[HSE06] hexagonal La2O3 in P-3m1, Hf on La's site next to a vacancy of La, charge -1, spin 1/2, about C1 symmetry, nucleus: La with 7 O at 2.35 to 2.77 Å, 2.5 Å from the atom with the most spin (remark: this charge is never the stable one; not fully relaxed; the isotropic part lacks core polarization): ¹³⁹La isotropic hyperfine coupling constant = 36.9 MHz, ¹³⁹La dipolar hyperfine term A_dip (A∥ = A_iso + 2A_dip) = 16.9 MHz